{"formula": "Ca3Al intermetallic", "sg": "Fm-3m, no. 225", "xc": "LDA", "enthalpy of formation [eV per atom]": -0.06}